We ran r2SCAN on rhombohedral ZnAlAsS in R3m, rhombohedral and found that its elastic constant C11 is 136 GPa, its elastic constant C12 is 46.8 GPa, its elastic constant C13 is 39.3 GPa, its elastic constant C33 is 149 GPa, its elastic constant C44 is 35.2 GPa and its elastic constant C14 is -13.0 GPa.
We ran r2SCAN+U and HSE06 on monoclinic Na3Co(CO3)(PO4) in P2_1, monoclinic and found that its elastic constant C46 is 0.8 GPa.
We ran r2SCAN on trigonal ZnO in P3m1, trigonal and found that its elastic constant C11 is 210 GPa, its elastic constant C12 is 132 GPa, its elastic constant C13 is 111 GPa, its elastic constant C33 is 228 GPa, its elastic constant C44 is 36.7 GPa and its elastic constant C14 is 0.0 GPa.
When orthorhombic Sr2SnSeS3 in Ama2, orthorhombic is calculated with r2SCAN+rVV10 and r2SCAN, the elastic constant C44 is 13.5 GPa, the elastic constant C55 is 13.2 GPa and the elastic constant C66 is 21.5 GPa.
When Co(IO3)2 in P21 is calculated with r2SCAN and HSE06, the elastic constant C11 is 100 GPa, the elastic constant C12 is 24.9 GPa, the elastic constant C13 is 39.5 GPa, the elastic constant C22 is 28.4 GPa, the elastic constant C23 is 33.1 GPa and the elastic constant C33 is 100 GPa.
When tetragonal HgCo(SCN)4 in I-4, tetragonal is calculated with r2SCAN and HSE06, the elastic constant C11 is 27.9 GPa, the elastic constant C12 is 6.4 GPa, the elastic constant C13 is 7.0 GPa, the elastic constant C33 is 6.3 GPa, the elastic constant C44 is 4.6 GPa and the elastic constant C66 is 2.4 GPa.
We ran r2SCAN+U and HSE06 on Bi2NiGaO6 in R3 and found that its elastic constant C15 is -4.7 GPa.
When tetragonal V4Co5As5 in I-4, tetragonal is calculated with r2SCAN, the elastic constant C16 is -9.7 GPa.
When AgAuF6 in P312 is calculated with r2SCAN, the elastic constant C11 is 43.9 GPa, the elastic constant C12 is 27.0 GPa, the elastic constant C13 is 39.7 GPa, the elastic constant C33 is 73.0 GPa, the elastic constant C44 is 24.6 GPa and the elastic constant C15 is 7.7 GPa.
When monoclinic Ag2IF·H2O in P2_1, monoclinic is calculated with r2SCAN+rVV10 and r2SCAN, the elastic constant C11 is 43.4 GPa, the elastic constant C12 is 35.6 GPa, the elastic constant C13 is 26.5 GPa, the elastic constant C22 is 68.8 GPa, the elastic constant C23 is 33.2 GPa and the elastic constant C33 is 45.6 GPa.
We ran r2SCAN on hexagonal NaNd3GeS7 in P6_3, hexagonal and found that its elastic constant C11 is 112 GPa, its elastic constant C12 is 37.5 GPa, its elastic constant C13 is 52.4 GPa, its elastic constant C33 is 98.1 GPa and its elastic constant C44 is 42.3 GPa.
We ran r2SCAN+U and HSE06 on trigonal Ba4SrMn2O9 in P321, trigonal and found that its elastic constant C11 is 152 GPa, its elastic constant C12 is 64.7 GPa, its elastic constant C13 is 47.4 GPa, its elastic constant C33 is 227 GPa, its elastic constant C44 is 39.4 GPa and its elastic constant C14 is 0.1 GPa.
We ran r2SCAN+U and HSE06 on hexagonal MnInO3 in P6_3cm, hexagonal and found that its elastic constant C11 is 245 GPa, its elastic constant C12 is 157 GPa, its elastic constant C13 is 136 GPa, its elastic constant C33 is 322 GPa and its elastic constant C44 is 99.0 GPa.
We ran r2SCAN+rVV10 and r2SCAN on ZnInAlSe4 in I-4 and found that its elastic constant C11 is 60.2 GPa, its elastic constant C12 is 28.8 GPa, its elastic constant C13 is 35.1 GPa, its elastic constant C33 is 60.4 GPa, its elastic constant C44 is 33.9 GPa and its elastic constant C66 is 29.8 GPa.
When BaSi4O9 in P321 is calculated with r2SCAN, the elastic constant C11 is 218 GPa, the elastic constant C12 is 71.8 GPa, the elastic constant C13 is 71.7 GPa, the elastic constant C33 is 228 GPa, the elastic constant C44 is 75.3 GPa and the elastic constant C14 is -4.9 GPa.
We ran r2SCAN on SiPN3 in P21 and found that its elastic constant C46 is -6.1 GPa.
When monoclinic Cu2In2TeS3 in C2, monoclinic is calculated with r2SCAN, the elastic constant C11 is 99.5 GPa, the elastic constant C12 is 55.5 GPa, the elastic constant C13 is 41.7 GPa, the elastic constant C22 is 87.6 GPa, the elastic constant C23 is 56.1 GPa and the elastic constant C33 is 99.5 GPa.
When HfV2O6 in Cm is calculated with r2SCAN+U and HSE06, the elastic constant C44 is 91.6 GPa, the elastic constant C55 is 96.9 GPa, the elastic constant C66 is 48.2 GPa, the elastic constant C15 is 2.9 GPa, the elastic constant C25 is -24.2 GPa and the elastic constant C35 is -46.1 GPa.
We ran r2SCAN on CdGeAsP in Cc and found that its elastic constant C44 is 47.2 GPa, its elastic constant C55 is 47.1 GPa, its elastic constant C66 is 26.2 GPa, its elastic constant C15 is -1.0 GPa, its elastic constant C25 is 1.1 GPa and its elastic constant C35 is -1.0 GPa.
We ran r2SCAN on tetragonal AgCu2TaS4 in P-42m, tetragonal and found that its elastic constant C11 is 86.6 GPa, its elastic constant C12 is 13.9 GPa, its elastic constant C13 is 11.9 GPa, its elastic constant C33 is 68.4 GPa, its elastic constant C44 is 11.3 GPa and its elastic constant C66 is 18.8 GPa.
We ran r2SCAN and HSE06 on tetragonal K4CuV5O15Cl in P4, tetragonal and found that its elastic constant C16 is -2.3 GPa.
We ran r2SCAN and PBEsol+U on monoclinic AgCrHfS4 in Cm, monoclinic and found that its elastic constant C46 is -13.9 GPa.
When rhombohedral SnP2Se6 in R3, rhombohedral is calculated with r2SCAN+rVV10 and r2SCAN, the elastic constant C15 is 2.6 GPa.
When La6Ge2RuS14 in P3 is calculated with r2SCAN, the elastic constant C15 is -0.4 GPa.